Simulation summary

MnPd5S (P4/mmm), Mg substituting for Mn, 1 in 4; DFT-r2SCAN; density of states N(E) averaged over approximately EF ± 0.4 eV: 0.384 states/eV per atom; spin polarization near the Fermi level: 9.08 %; net spin magnetization integrated over the cell: 14.97 μB; maximum spin magnetic moment on a single atom: 4.414 μB
AgCu4 (C2/m), (001) slab, slab thickness = 12.4 Å; DFT-r2SCAN; γ_surf: 1.75 J/m^2
Y3SeS2 (P-3m1), Hf substituting for Y (next to 6 S), 1 in 12; DFT-r2SCAN; substitution energy E_sub: 2.30 eV
In5NAs3Sb (R3m), (11-20) surface, 8.4 Å film; DFT-r2SCAN; mean nearest-neighbour distance: 2.499 angstrom; film thickness (nucleus to nucleus): 7.867 angstrom; smallest interatomic separation: 2.088 angstrom
Hf6C5O (C2/m), (010) slab, slab thickness = 4.9 Å; DFT-PBEsol; density of states N(E) averaged over approximately EF ± 0.2 eV: 0.649 states/eV per atom
Cs2SeS2 (Cmc21), Cl substituting for S, 1 in 12; DFT-PBEsol; calculated gap between the highest occupied and lowest unoccupied levels: 0.362 eV
Hf3TiIr2Al16 (I4mm); PET-OMat-S (machine-learned potential); formation energy per atom: -0.50 eV/atom
rock-salt BaO (Fm-3m); r2SCAN+D3(BJ); calculated widest gap in the density of states around EF: 2.340 eV; calculated gap between the highest occupied and lowest unoccupied levels: 2.340 eV; vs measured: band gap 4.2 eV (single crystal)